Simulation summary

formula  case  method  result
zircon-type HfSiO<sub>4</sub>  Ti interstitial (Ti<sub>i</sub>)  r2SCAN  shortest Ti–O separation, defect charge +4 1.75 Å; shortest Ti–O separation, defect charge +3 1.97 Å; shortest Ti–O separation, defect charge +2 2.04 Å; shortest Ti–O separation, defect charge -1 1.93 Å; shortest Ti–O separation, defect charge -2 2.02 Å
bixbyite Sc<sub>2</sub>O<sub>3</sub>  Ti interstitial (Ti<sub>i</sub>)  HSE06  shortest Ti–O separation, defect charge +4 1.91 Å; shortest Ti–O separation, defect charge +3 1.99 Å; shortest Ti–O separation, defect charge +2 2.10 Å; shortest Ti–O separation, defect charge +1 2.15 Å; shortest Ti–O separation, defect charge 0 2.15 Å; shortest Ti–O separation, defect charge -1 2.18 Å